DFT results

According to r2SCAN+SOC, Y2B3C in Imm2, no. 44 (remark: doubtful: it includes the strain energy of another functional's geometry) has an energy relative to the composition-weighted average of YB2 and YC2 in their P6/mmm forms of -64.96 meV per atom.